{"compound": "the aqueous conversion of [Ni(C3H5NO2S)(H2O)3] (octahedral, triplet, ligand bound by 1 amine N, 1 carboxyl O and 1 thiol S) to [Ni(C3H5NO2S)(H2O)4] (octahedral, triplet, ligand bound by 1 amine N and 1 thiol S)", "system": "balanced by liquid water; ligand, in any protonation state: L-cysteinate", "method": "ωB97M-V/SMD//B3LYP-D4 with no outer waters", "remark": "not checked against measurements", "standard Gibbs energy change at 25 °C [kJ/mol]": 17.6}
{"compound": "the aqueous conversion of [Cr(OH)(H2O)4]⁺ (square pyramidal, quintet) to [Cr(OH)(H2O)5]⁺ (octahedral, quintet)", "system": "balanced by liquid water", "method": "r²SCAN-D4/SMD//B3LYP-D4 with no outer waters", "remark": "not checked against measurements", "standard Gibbs energy change at 25 °C [kJ/mol]": 10.8}
{"compound": "aqueous conversion of [Fe(NO3)3(H2O)2] (pentagonal bipyramidal, sextet, ligand bound by 5 O) to [Fe(NO3)3(H2O)3] (pentagonal bipyramidal, sextet, ligand bound by 4 O)", "system": "balanced by liquid water; ligand, in any protonation state: nitrate", "method": "ωB97M-V/SMD//B3LYP-D4 with 12 explicit outer waters and a learned potential's vibrations", "remark": "not checked against measurements; unsure by about 10 kJ/mol", "standard Gibbs energy change at 25 °C [kJ/mol]": 4.0}
{"compound": "aqueous conversion of [Hf(C2H5NO2)(OH)2(H2O)3]²⁺ (distorted pentagonal bipyramidal, singlet, ligand bound by 2 carboxyl O, protonated at amine N) to [Hf(C2H5NO2)(OH)2(H2O)4]²⁺ (capped trigonal prismatic, singlet, ligand bound by 1 carboxyl O, protonated at amine N)", "system": "balanced by liquid water; ligand, in any protonation state: glycinate", "method": "r²SCAN-D4/SMD//B3LYP-D4 with no outer waters", "remark": "not checked against measurements", "standard Gibbs energy change at 25 °C [kJ/mol]": 12.1}
{"compound": "aqueous [GaF3(H2O)3] (oct, singlet) → [GaF3(H2O)2] (TBP, singlet) conversion", "system": "balanced by liquid water", "method": "ωB97M-V/SMD//B3LYP-D4 with no outer waters", "remark": "not checked against measurements", "standard Gibbs energy change at 25 °C [kJ/mol]": 8.3}
{"compound": "aqueous conversion of [Ga(OH)3(H2O)2] (trigonal bipyramidal, singlet) to [Ga(OH)3(H2O)] (tetrahedral, singlet)", "system": "balanced by liquid water", "method": "PBE0-D3(BJ)/SMD//B3LYP-D4 with no outer waters", "remark": "not checked against measurements", "standard Gibbs energy change at 25 °C [kJ/mol]": -12.7}
{"compound": "aqueous conversion of [La(NO3)(H2O)7]²⁺ (square antiprismatic, singlet, ligand bound by 1 O) to [La(NO3)(H2O)7]²⁺ (capped square antiprismatic, singlet, ligand bound by 2 O)", "system": "ligand, in any protonation state: nitrate", "method": "LC-ωPBE-D3(BJ)/SMD//B3LYP-D4 with no outer waters", "remark": "not checked against measurements", "standard Gibbs energy change at 25 °C [kJ/mol]": -9.1}
{"compound": "aqueous conversion of [Co(CO3)(H2O)4] (distorted octahedral, quartet, ligand bound by 2 O) to [Co(CO3)(H2O)3] (trigonal bipyramidal, quartet, ligand bound by 2 O)", "system": "balanced by liquid water; ligand, in any protonation state: carbonate", "method": "r²SCAN-D4/SMD//B3LYP-D4 with no outer waters", "remark": "not checked against measurements", "standard Gibbs energy change at 25 °C [kJ/mol]": 11.4}
{"compound": "the aqueous conversion of [Al(OH)2(H2O)3]⁺ (trigonal bipyramidal, singlet) to [Al(OH)2(H2O)4]⁺ (octahedral, singlet)", "system": "balanced by liquid water", "method": "PBE0-D3(BJ)/SMD//B3LYP-D4 with no outer waters", "remark": "not checked against measurements", "standard Gibbs energy change at 25 °C [kJ/mol]": 6.5}
{"compound": "the aqueous conversion of [Cu(HS)(H2O)4]⁺ (square pyramidal, doublet) to [Cu(HS)(H2O)5]⁺ (octahedral, doublet)", "system": "balanced by liquid water; ligand, in any protonation state: sulfide", "method": "r²SCAN-D4/SMD//B3LYP-D4 with no outer waters", "remark": "not checked against measurements", "standard Gibbs energy change at 25 °C [kJ/mol]": 1.3}
{"compound": "aqueous conversion of [In(NO3)3(H2O)3] (octahedral, singlet, ligand bound by 3 O) to [In(NO3)3(H2O)4] (capped trigonal prismatic, singlet, ligand bound by 3 O)", "system": "balanced by liquid water; ligand, in any protonation state: nitrate", "method": "ωB97M-V/SMD//B3LYP-D4 with no outer waters", "remark": "not checked against measurements", "standard Gibbs energy change at 25 °C [kJ/mol]": 21.5}
{"compound": "aqueous conversion of [Zn(CH2N5)(OH)(H2O)2] (distorted tetrahedral, singlet, ligand bound by 1 ring N) to [Zn(CH2N5)(OH)(H2O)3] (trigonal bipyramidal, singlet, ligand bound by 1 ring N)", "system": "balanced by liquid water; ligand, in any protonation state: 5-aminotetrazolate", "method": "LC-ωPBE-D3(BJ)/SMD//B3LYP-D4 with no outer waters", "remark": "not checked against measurements", "standard Gibbs energy change at 25 °C [kJ/mol]": 10.3}
{"compound": "aqueous conversion of [PbF(OH)(H2O)2] (seesaw, singlet) to [PbF(OH)(H2O)] (trigonal pyramidal, singlet)", "system": "balanced by liquid water", "method": "ωB97M-V/SMD//B3LYP-D4 with 12 explicit outer waters and a learned potential's vibrations", "remark": "not checked against measurements; unsure by about 10 kJ/mol", "standard Gibbs energy change at 25 °C [kJ/mol]": 12.0}
{"compound": "aqueous conversion of [Co(HO2)(OH)(H2O)4] (octahedral, quartet, ligand bound by 1 O, protonated at O) to [Co(H2O2)(OH)2(H2O)2] (trigonal bipyramidal, quartet, ligand bound by 1 OH, protonated at O and coordinated O)", "system": "balanced by liquid water; ligand, in any protonation state: peroxide", "method": "r²SCAN-D4/SMD//B3LYP-D4 with no outer waters", "remark": "not checked against measurements", "standard Gibbs energy change at 25 °C [kJ/mol]": 10.8}
{"compound": "aqueous conversion of [Cu(NH2OH)2(H2O)]⁺ (T-shaped, singlet, ligand bound by 2 amine N, protonated at O on N ×2) to [Cu(NH2OH)2]⁺ (linear, singlet, ligand bound by 2 amine N, protonated at O on N ×2)", "system": "balanced by liquid water; ligand, in any protonation state: hydroxylamine", "method": "ωB97M-V/SMD//B3LYP-D4 with no outer waters", "remark": "not checked against measurements", "standard Gibbs energy change at 25 °C [kJ/mol]": 4.0}
{"compound": "aqueous conversion of [Hg(H2O)6]²⁺ (octahedral, singlet) to [Hg(H2O)5]²⁺ (trigonal bipyramidal, singlet)", "system": "balanced by liquid water", "method": "LC-ωPBE-D3(BJ)/SMD//B3LYP-D4 with no outer waters", "remark": "not checked against measurements", "standard Gibbs energy change at 25 °C [kJ/mol]": 2.3}